Simulation summary

cubic Pd3In (Pm-3m) by LDA (remark: doubtful) => N(E) within ~0.4 eV of E_F 0.658 states/eV per atom
Ta2NbWO6 (Cm) by PBEsol => average distance d_avg from Nb to the 6 nearest atoms 2.147 angstrom, average distance d_avg from W to the 6 nearest atoms 2.134 angstrom
tetragonal SrFe2As2(100) surface (I4/mmm), film thickness 7.9 Å by r2SCAN (remark: doubtful) => work function Φ 3.99 eV
orthorhombic BaCaZnN2 (Cmcm) by LDA => average electron effective mass 0.91 mₑ
corundum-type Ga2O3(0001) surface, film thickness 9.0 Å by PBEsol => surface formation energy 1.11 J m-2
monoclinic HfGeN2O(010) surface (Cc), film thickness 12.5 Å by TPSS (remark: doubtful: it includes the strain energy of another functional's geometry) => surface formation energy 1.38 J m-2
MgCdZn2S4 (Amm2), neutral Cd vacancy, 32-atom cell, from the pure elements by optB88-vdW (remark: doubtful: it includes the strain energy of another functional's geometry) => energy of formation 3.61 eV
rocksalt TiN(001) surface, film thickness 14.7 Å by PBEsol => average nearest-neighbour interatomic distance 2.065 angstrom, slab thickness d between the centres of the outermost atoms 12.72 angstrom, closest atom–atom distance 1.979 angstrom
jadeite (NaAlSi2O6) (C2/c), neutral Al vacancy, 40-atom cell by PBE => total spin magnetic moment of the cell 2.998 μB, largest single-site spin moment (m_max) 0.438 μB
hexagonal TiMoN2 (P-6m2) by LDA => N(E) within ~0.4 eV of E_F 0.341 states/eV per atom
orthorhombic GaAl5As5P (Pmm2) by PBE => empirically predicted hardness H_V 6.227 GPa, longitudinal wave velocity of the polycrystalline aggregate 5.818 km/s, polycrystalline shear wave velocity 3.359 km/s, Debye characteristic temperature from elastic data 389.8 K
ZrTi2N3 (Immm) by rev-vdW-DF2 (remark: doubtful: it includes the strain energy of another functional's geometry) => formation energy -1.96 eV per atom
Sn2SiGeSe8, sheet by HSE06@PBE => E_vac − E_CBM 5.59 eV
Pd, (111) film, about 13 Å thick, with ruthenium in place of the outermost palladium by PBEsol => work function Φ 5.39 eV
rhombohedral Sb2SeTe2 (R3m), sheet, N = 2 layers by PBE+D3(BJ) (remark: doubtful) => E_vac − E_CBM 4.88 eV
hexagonal TiCoGe (P-62m) by PBEsol => formation energy -0.67 eV per atom